When Rh_Hf in monoclinic HfO2 (charge -2, spin 1/2, about C1 symmetry, nucleus: O with 3 Hf at 2.07 to 2.12 Å, 2.81 Å from the atom with the most spin) is calculated with hybrid DFT (HSE06), the smallest-magnitude principal value of the ¹⁷O hyperfine tensor is -2.33 MHz, the ¹⁷O A-tensor eigenvalue of intermediate magnitude is -2.42 MHz, the ¹⁷O HFC principal value A_ii (greatest in magnitude) is -5.61 MHz and the core-polarization contribution to the ¹⁷O isotropic hyperfine coupling constant is 0.49 MHz.